Computed values

| formula | symmetry | case | functional | remark | calculated energy of the lowest optically active exciton (with Eg from G0W0) [eV] |
|---|---|---|---|---|---|
| Ba3Ga4O9 | #2 | - | the Bethe-Salpeter equation (on r2SCAN's bands, from G0W0's gap) | - | 5.13 |
| SmAlH6 | R-3m | - | the Bethe-Salpeter equation (on r2SCAN's bands, from G0W0's gap) | 4f levels left out | 4.38 |
| PdSeO4 | #15 | - | the Bethe-Salpeter equation (on r2SCAN's bands, from G0W0's gap) | - | 3.15 |
| Ca3Ga2O6 | #139 | - | the Bethe-Salpeter equation (on r2SCAN's bands, from G0W0's gap) | - | 4.44 |
| tetragonal BaTiO3 | - | - | the Bethe-Salpeter equation (on r2SCAN's bands, from G0W0's gap) | - | 3.62 |
| Ca2Si5N8 | #9 | - | the Bethe-Salpeter equation (on r2SCAN's bands, from G0W0's gap) | - | 5.55 |
| ZnScGaO4 | R3m | - | the Bethe-Salpeter equation (on r2SCAN's bands, from G0W0's gap) | - | 4.47 |
| BaGeTeO6 | #149 | gap: G0W0 | the Bethe-Salpeter equation (on r2SCAN's bands, from G0W0's gap) | - | 5.67 |
| ZnCo2O4 | Fd-3m | - | the Bethe-Salpeter equation (on r2SCAN's bands, from G0W0's gap) | - | 2.29 |